LiBaSb (F-43m) by r2SCAN meta-GGA -> net magnetic moment μ 0.00 μB per atom